Calculated properties

WPt₂ (No. 71) by TASK (remark: not checked against measurements) → Fermi surface area (both spin channels included) 34.3 Å⁻², mean Fermi velocity vF 7.06 ×10⁵ m/s, DOS at EF 0.530 states/(eV atom)